Simulation summary

crystal	symmetry	theory	result	expt.
BiI2Cl	C2/m	r2SCAN+rVV10	in-plane electron effective mass 0.49 m_0; electron effective mass for density of states calculations 0.92 m_0; effective density of states for electrons at T = 300 K 2.2e+19 per cm³; energy difference between the first and second conduction bands 0.21 eV; effective mass of a hole (m*h) 0.88 m_0; in-plane hole mass 1.0 m_0	-
USbS4	C2/m	r2SCAN+rVV10	in-plane electron effective mass 7.2 m_0; electron effective mass for density of states calculations 10 m_0; effective density of states for electrons at T = 300 K 8.3e+20 per cm³; energy offset of the next same-spin conduction band 0.08 eV; effective mass of a hole (m*h) 0.85 m_0; in-plane hole mass 0.67 m_0	-
CuMg5Cl12	C2/m	r2SCAN+rVV10	in-plane electron effective mass 15 m_0; electron effective mass for density of states calculations 14 m_0; effective density of states for electrons at T = 300 K 1.3e+21 per cm³; energy offset of the next same-spin conduction band 4.50 eV; E_CBM(opposite spin) − E_CBM 4.53 eV; effective mass of a hole (m*h) 25 m_0	-
Hg2SrCl6	C2/m	r2SCAN+rVV10	in-plane electron effective mass 0.43 m_0; electron effective mass for density of states calculations 0.50 m_0; effective density of states for electrons at T = 300 K 8.9e+18 per cm³; energy difference between the first and second conduction bands 0.52 eV; effective mass of a hole (m*h) 1.4 m_0; in-plane hole mass 0.99 m_0	-
VCrO2Cl2	Pmm2	r2SCAN+U+rVV10	in-plane electron effective mass 3.6 m_0; electron effective mass for density of states calculations 5.8 m_0; effective density of states for electrons at T = 300 K 3.5e+20 per cm³; energy offset of the next same-spin conduction band 0.68 eV; E_CBM(opposite spin) − E_CBM 0.04 eV; effective mass of a hole (m*h) 5.9 m_0	-
MoLiBr6	C2/m	r2SCAN+U+rVV10	in-plane electron effective mass 0.76 m_0; electron effective mass for density of states calculations 1.7 m_0; effective density of states for electrons at T = 300 K 5.5e+19 per cm³; energy offset of the next same-spin conduction band 0.32 eV; E_CBM(opposite spin) − E_CBM 1.55 eV; effective mass of a hole (m*h) 2.8 m_0	-
SnMnS4	P2/m	r2SCAN+rVV10	in-plane electron effective mass 0.57 m_0; electron effective mass for density of states calculations 0.82 m_0; effective density of states for electrons at T = 300 K 1.9e+19 per cm³; energy offset of the next same-spin conduction band 0.30 eV; effective mass of a hole (m*h) 1.0 m_0; in-plane hole mass 4.6 m_0	-
CrI2Cl	C2/m	r2SCAN+U+rVV10	in-plane electron effective mass 2.9 m_0; electron effective mass for density of states calculations 2.3 m_0; effective density of states for electrons at T = 300 K 8.8e+19 per cm³; energy offset of the next same-spin conduction band 0.03 eV; E_CBM(opposite spin) − E_CBM 1.47 eV; effective mass of a hole (m*h) 1.2 m_0	-
TeO2	P-1	r2SCAN+rVV10	in-plane electron effective mass 0.63 m_0; electron effective mass for density of states calculations 1.3 m_0; effective density of states for electrons at T = 300 K 3.8e+19 per cm³; energy difference between the first and second conduction bands 0.16 eV; effective mass of a hole (m*h) 2.7 m_0; in-plane hole mass 2.2 m_0	-
P	P2/m	r2SCAN+rVV10	in-plane electron effective mass 0.14 m_0; electron effective mass for density of states calculations 0.21 m_0; effective density of states for electrons at T = 300 K 2.5e+18 per cm³; energy difference between the first and second conduction bands 1.66 eV; effective mass of a hole (m*h) 0.42 m_0; in-plane hole mass 0.34 m_0	P (black phosphorus, Cmce): hole mass 0.222 m_e (single crystal, cyclotron mass, field perpendicular to ac plane, 1.3-3.2 meV, cyclotron resonance)
CrSBr	Pmmn	r2SCAN+rVV10	in-plane electron effective mass 0.45 m_0; electron effective mass for density of states calculations 3.5 m_0; effective density of states for electrons at T = 300 K 1.6e+20 per cm³; energy offset of the next same-spin conduction band 0.00 eV; E_CBM(opposite spin) − E_CBM 1.02 eV; effective mass of a hole (m*h) 1.1 m_0	-
LiICl4	P21/c	r2SCAN+rVV10	in-plane electron effective mass 0.65 m_0; electron effective mass for density of states calculations 2.8 m_0; effective density of states for electrons at T = 300 K 1.2e+20 per cm³; energy difference between the first and second conduction bands 0.00 eV; effective mass of a hole (m*h) 4.8 m_0; in-plane hole mass 4.2 m_0	-
InBr3	C2/m	r2SCAN+rVV10	in-plane electron effective mass 0.50 m_0; electron effective mass for density of states calculations 0.46 m_0; effective density of states for electrons at T = 300 K 7.9e+18 per cm³; energy difference between the first and second conduction bands 0.46 eV; effective mass of a hole (m*h) 2.0 m_0; in-plane hole mass 2.8 m_0	-
PbC12N4H10Br2	P-1	r2SCAN+rVV10	in-plane electron effective mass 2.6 m_0; electron effective mass for density of states calculations 3.6 m_0; effective density of states for electrons at T = 300 K 1.7e+20 per cm³; energy difference between the first and second conduction bands 1.02 eV; effective mass of a hole (m*h) 3.0 m_0; in-plane hole mass 2.9 m_0	-
Bi3NdO4Br4	Amm2	r2SCAN+rVV10	in-plane electron effective mass 0.27 m_0; electron effective mass for density of states calculations 0.33 m_0; effective density of states for electrons at T = 300 K 4.8e+18 per cm³; energy difference between the first and second conduction bands 1.44 eV; effective mass of a hole (m*h) 2.1 m_0; in-plane hole mass 1.6 m_0	-
AmBr2F	Cm	r2SCAN+rVV10	in-plane electron effective mass 15 m_0; electron effective mass for density of states calculations 9.9 m_0; effective density of states for electrons at T = 300 K 7.8e+20 per cm³; energy offset of the next same-spin conduction band 0.00 eV; effective mass of a hole (m*h) 14 m_0; in-plane hole mass 9.7 m_0	-